DFT results

Within harmonic transition-state theory on RPBE//rev-vdW-DF2, the Langmuir–Hinshelwood step Al(N(CH₃)₂)* + H* -> Al* + HN(CH₃)₂* over Al-terminated NiAl(100) (remark: the saddle is only one stage's, and another may be higher; DFT didn't follow the whole path) is found to have a log10(k_f/s⁻¹) at 200 °C, per site at unit coverages of 3.5, a log10(k_f/s⁻¹) at 300 °C, per site at unit coverages of 5.4, a log10(k_f/s⁻¹) at 400 °C, per site at unit coverages of 6.7 and a common logarithm of the rate constant of the back reaction in s⁻¹ per site, at 300 °C and unit coverages of 6.2.
Within harmonic transition-state theory on RPBE//rev-vdW-DF2, the reaction Ti(CH3)2Cp2* → Ti(cyclo[CCHCHCHCH])(CH3)2(Cp)* + H* on Si-terminated C54-TiSi2(111) precovered with 8.8 Si per nm² (1.82 nm² cell) (remark: a pose with a barely broken bond is lower; an adsorbed state may be short-lived; the search may have missed a lower arrangement of the layer; may be too fast, as any rise to the separated fragments isn't counted; the reactant is unbound in this method, so this means little) is found to have a log10 of the forward rate constant in s⁻¹ at 200 °C of 0.8, a log10 of the forward rate constant in s⁻¹ at 300 °C of 2.8 and a log10 of the forward rate constant in s⁻¹ at 400 °C of 4.1.
Within harmonic transition-state theory on optB88-vdW//rev-vdW-DF2, the reaction N2H4* + Cl* → NH2NH* + HCl* on Mo(321) precovered with 7.2 Cl per nm² (1.11 nm² cell) (remark: the same calculation in rev-vdW-DF2 missed its lab check on clean surfaces' barriers; the barrier may be too high, as the path starts above the reactants' lowest state) is found to have a log10(k_f/s⁻¹) at 200 °C, per site at unit coverages of -3.7, a log10(k_f/s⁻¹) at 300 °C, per site at unit coverages of -0.6, a log10(k_f/s⁻¹) at 400 °C, per site at unit coverages of 1.6 and a common logarithm of the rate constant of the back reaction in s⁻¹ per site, at 300 °C and unit coverages of 9.6.
Within harmonic transition-state theory on rev-vdW-DF2, Al(CH₃CH(CH₂)CH₃)3I* → Al(CH₃CH(CH₂)CH₃)3* + I* on the Al-terminated D0₂₃ ZrAl₃(110) surface (remark: this method missed its lab check on barriers; an adsorbate has partly split; a reactant or product has no intact minimum) is found to have a log10 of the forward rate constant in s⁻¹ at 200 °C of 5.6, a log10 of the forward rate constant in s⁻¹ at 300 °C of 6.7 and a log10 of the forward rate constant in s⁻¹ at 400 °C of 7.5.
the reaction Ru(C6H6)(chd)* → Ru(cyclo[CCHCHCHCHCH])(chd)* + H* on Al-terminated RuAl(100) precovered with 1.9 CH3CH(CH2)CH3 per nm² (1.61 nm² cell, chd: 1,3-cyclohexadiene) was studied in harmonic transition-state theory on r2SCAN+rVV10//rev-vdW-DF2 (remark: the same calculation in rev-vdW-DF2 missed its lab check on clean surfaces' barriers; the barrier may be too low, as DFT didn't follow the whole path; may be too fast, as any rise to the separated fragments isn't counted), where its log10 of the forward rate constant in s⁻¹ at 200 °C equals 7.9, its log10 of the forward rate constant in s⁻¹ at 300 °C equals 8.8 and its log10 of the forward rate constant in s⁻¹ at 400 °C equals 9.4.
the reaction Si3H8* → SiH3SiH2SiH2* + H* on Si-terminated PtSi(011) (axes b < a < c) precovered with 3.8 CH2CHCH2 per nm² (1.58 nm² cell) was studied in harmonic transition-state theory on r2SCAN+rVV10//rev-vdW-DF2 (remark: the same calculation in rev-vdW-DF2 missed its lab check on clean surfaces' barriers; the saddle has no imaginary mode on a rigid slab), where its log10 of the forward rate constant in s⁻¹ at 200 °C equals 3.8, its log10 of the forward rate constant in s⁻¹ at 300 °C equals 5.0, its log10 of the forward rate constant in s⁻¹ at 400 °C equals 5.9, its common logarithm of the rate constant of the back reaction in s⁻¹ per site, at 300 °C and unit coverages equals 1.3 and its log10(s_r) at 300 °C, with s_r the reactive sticking coefficient without blocking by the layer equals -7.7.
the reaction Ni(dmap)2* → Ni(dmap)* + dmap* on Ni/Si-terminated NiSi(111) precovered with 7.8 Ni per nm² (1.54 nm² cell, dmap: 1-dimethylamino-2-propoxide) was studied in harmonic transition-state theory on optB88-vdW//rev-vdW-DF2 (remark: the same calculation in rev-vdW-DF2 missed its lab check on clean surfaces' barriers; the barrier may be too high, as the path starts above the reactants' lowest state; DFT didn't follow the whole path; may be too fast, as any rise to the separated fragments isn't counted), where its log10 of the forward rate constant in s⁻¹ at 200 °C equals 9.0, its log10 of the forward rate constant in s⁻¹ at 300 °C equals 9.6, its log10 of the forward rate constant in s⁻¹ at 400 °C equals 10.1 and its log10 of the reactive sticking probability at 300 °C equals 0.0.
Within harmonic transition-state theory on r2SCAN+rVV10//rev-vdW-DF2, the reaction Cu(cod)* → Cu(cyclo[CH2CH2CHCHCH2CHCHCH])* + H* on Al/Cu-terminated η2-CuAl(001) (axes b < c < a) (cod: 1,5-cyclooctadiene) (remark: the same calculation in rev-vdW-DF2 missed its lab check on barriers; the barrier may be too low, as DFT didn't follow the whole path) is found to have a log10 of the forward rate constant in s⁻¹ at 200 °C of 1.2, a log10 of the forward rate constant in s⁻¹ at 300 °C of 3.3, a log10 of the forward rate constant in s⁻¹ at 400 °C of 4.8 and a common logarithm of the rate constant of the back reaction in s⁻¹ per site, at 300 °C and unit coverages of 6.9.
the O-elimination step cyclo[C(CH₃)(O)CHCHCHCH]* → (MeCp)* + O* on a Pt(111) slab was studied in harmonic transition-state theory on optB88-vdW//rev-vdW-DF2 (remark: the same calculation in rev-vdW-DF2 missed its lab check on barriers), where its log10 of the forward rate constant in s⁻¹ at 200 °C equals 3.4, its log10 of the forward rate constant in s⁻¹ at 300 °C equals 5.2, its log10 of the forward rate constant in s⁻¹ at 400 °C equals 6.4 and its common logarithm of the rate constant of the back reaction in s⁻¹ per site, at 300 °C and unit coverages equals 3.5.
Within harmonic transition-state theory on optB88-vdW//rev-vdW-DF2, the reaction SiClI3* → SiI3* + Cl* on Co/Si-terminated CoSi2(110) (remark: the same calculation in rev-vdW-DF2 missed its lab check on barriers; a lower path, on which other bonds change too, may exist) is found to have a log10 of the forward rate constant in s⁻¹ at 200 °C of 8.1, a log10 of the forward rate constant in s⁻¹ at 300 °C of 9.0, a log10 of the forward rate constant in s⁻¹ at 400 °C of 9.6, a common logarithm of the rate constant of the back reaction in s⁻¹ per site, at 300 °C and unit coverages of -0.2 and a log10 of the reactive sticking probability at 300 °C of 0.0.
Within harmonic transition-state theory on r2SCAN+rVV10//rev-vdW-DF2, the reaction Ir(CH2CHCH2)3* → Ir(CH2CHCH2)2(CH2CHCH)* + H* on Ir(211) precovered with 7.7 NH per nm² (1.82 nm² cell) (remark: the same calculation in rev-vdW-DF2 missed its lab check on clean surfaces' barriers; the layer rearranges into a higher form than its reference, and a lower one may exist; may be too fast, as any rise to the separated fragments isn't counted) is found to have a log10 of the forward rate constant in s⁻¹ at 200 °C of 12.0, a log10 of the forward rate constant in s⁻¹ at 300 °C of 12.1, a log10 of the forward rate constant in s⁻¹ at 400 °C of 12.2 and a log10(s_r) at 300 °C, with s_r the reactive sticking coefficient without blocking by the layer of 0.0.
the reaction CH3CH(CH3)OH* → CH3C(CH3)OH* + H* on Ru(0001) precovered with 1.3 dmpd per nm² (1.59 nm² cell, dmpd: 2,4-dimethylpentadienyl) was studied in harmonic transition-state theory on rev-vdW-DF2 (remark: this method missed its lab check on clean surfaces' barriers; may be too fast, as any rise to the separated fragments isn't counted), where its log10 of the forward rate constant in s⁻¹ at 200 °C equals 5.0, its log10 of the forward rate constant in s⁻¹ at 300 °C equals 6.3 and its log10 of the forward rate constant in s⁻¹ at 400 °C equals 7.2.
the dissociation of CH₂CHCHC* into CHCHCHC* and H* on the Si-terminated HfSi(210) surface (lattice parameters b < c < a) was studied in harmonic transition-state theory on r2SCAN+rVV10//rev-vdW-DF2 (remark: the same calculation in rev-vdW-DF2 missed its lab check on barriers), where its log10 of the forward rate constant in s⁻¹ at 200 °C equals 3.6, its log10 of the forward rate constant in s⁻¹ at 300 °C equals 5.2, its log10 of the forward rate constant in s⁻¹ at 400 °C equals 6.4 and its common logarithm of the rate constant of the back reaction in s⁻¹ per site, at 300 °C and unit coverages equals 3.8.
Within harmonic transition-state theory on RPBE//rev-vdW-DF2, the reaction AlCl3* → AlCl2* + Cl* on Al-terminated θ-CuAl2(001) precovered with 1.1 iPr-amd per nm² (1.83 nm² cell, iPr-amd: N,N'-diisopropylacetamidinate) (remark: may be too fast, as any rise to the separated fragments isn't counted) is found to have a log10 of the forward rate constant in s⁻¹ at 200 °C of 9.8, a log10 of the forward rate constant in s⁻¹ at 300 °C of 10.3, a log10 of the forward rate constant in s⁻¹ at 400 °C of 10.7 and a log10(s_r) at 300 °C, with s_r the reactive sticking coefficient without blocking by the layer of 0.0.
Within harmonic transition-state theory on rev-vdW-DF2, the reaction Ti(N(CH3)2)2(NH3)(Cp)* → Ti(N(CH3)2)(NH3)(Cp)* + N(CH3)2* on N/Ti-terminated TiN(100) (remark: this method missed its lab check on barriers; the barrier may be too low, as DFT didn't follow the whole path) is found to have a log10 of the forward rate constant in s⁻¹ at 200 °C of 6.1, a log10 of the forward rate constant in s⁻¹ at 300 °C of 7.1, a log10 of the forward rate constant in s⁻¹ at 400 °C of 7.9 and a common logarithm of the rate constant of the back reaction in s⁻¹ per site, at 300 °C and unit coverages of 4.2.
the surface reaction MoCl₅* → MoCl₄* + Cl* over Si-terminated Mo₃Si(110) with a preadsorbed Cl density of 7.4 per nm² (1.35 nm² cell) was studied in harmonic transition-state theory on optB88-vdW//rev-vdW-DF2 (remark: the same calculation in rev-vdW-DF2 missed its lab check on clean surfaces' barriers; the layer rearranges into a higher form than its reference, and a lower one may exist; may be too fast, as any rise to the separated fragments isn't counted), where its log10 of the forward rate constant in s⁻¹ at 200 °C equals -2.7, its log10 of the forward rate constant in s⁻¹ at 300 °C equals -0.6, its log10 of the forward rate constant in s⁻¹ at 400 °C equals 0.9 and its log10(s_r) at 300 °C, with s_r the reactive sticking coefficient without blocking by the layer equals -9.7.